| crystal | symmetry | system | theory | result |
|---|---|---|---|---|
| Mn4GeSi3 | R3 | (01-12) surface | DFT (r2SCAN) | surface energy σ 1.56 J m⁻² |
| Ac2S3 | Pnma | - | DD-r²SCANH with spin-orbit coupling | offset of the lowest direct gap above the band gap computed with DD-r²SCANH 0.00 eV |